Calculated properties

Task: estimate the r²SCAN molecular dynamics result for one impact of a neutral 25 eV He atom on clean (100) surface of tungsten (at normal incidence, lateral offsets 1.45 Å from W at the top and 1.35 Å from W 1.5 Å down from the top, surface at 0 K) (remark: the total energy wasn't well conserved; one trajectory, not a mean).
Answer: maximum W recoil energy in the slab 3.50 eV